Computed values

* face-centered cubic Ni: GGA-PBEsol bulk modulus B$_{0}$ 228 GPa; vs experiment: bulk modulus = 190 GPa (fcc)
* Ag3 Br2 I1 (P$\bar{3}$m1): r²SCAN (remark: without LO-TO splitting) top zone-centre optical mode 125 1/cm
* ordered Cd$_{0.75}$Zn$_{0.25}$Se (P2$_{1}$), +0.5% uniaxial strain along [001]: GGA-PBE cell volume per atom 27.8 Å3/atom
* Al4 Ni2 W3 (C222): GGA-PBEsol mean density of states in a window of roughly ±0.2 eV centred on E$_{F}$ 0.740 states/eV per atom
* Au1 Co1 In2 (Cmmm): PET-OMat-S (machine-learned potential) lowest ω$_{opt}$(Γ) (< 0 if imaginary) -37.66 1/cm
* RuCoAl2 (P4/mmm), +2% uniaxial strain along [110], other dimensions held: PET-OMat-S (machine-learned potential) E$_{strain}$ 4.651 meV/atom, applied uniaxial stress (σ > 0 for tension) 5.722 GPa
* Li4GeSiS6 (Cm): HSEsol calculated direct band gap 3.558 eV
* Bi4 Ni1 (P4/nbm): GGA-PBEsol DOS at the Fermi level 0.469 states/eV per atom
* Gd2 O10 Rb2 Ti3 (I4/mmm): PBE+U magnetic moment 0.82 μB/atom
* InGaS2 (P-6m2): PBE+D3(BJ) average electron effective mass 0.17 m₀
* Ga1 N6 Sc5 (P$\bar{3}$m1): GGA-PBEsol calculated bandgap energy 0.19 eV
* A15 Ti$_{3}$Ir, -1.6% uniaxial strain along [111]: GGA-PBE lattice parameter along the a axis 5.019 angstrom, density 8.825 g/cc, average distance from each atom to its closest neighbor 2.573 angstrom, minimum distance from Ti to its nearest neighbors 2.511 angstrom, maximum first-shell bond length around titanium 3.108 angstrom, average transverse strain 0.878 %; vs experiment: unstrained Ti3Ir (A15, Pm-3n): a = 5.012 Å